When GaSeBr (R3m) is calculated with HSE06+D3, the average volume per atom is 26.5 Å³/atom.
We ran DFT (r2SCAN) on NaAuS2 (C2/m) and found that its crystallographic density D_x is 5.17 g cm⁻³, its E_hull (compound itself excluded from the hull) is 24 meV atom⁻¹ and its cohesion energy is 3.20 eV atom⁻¹.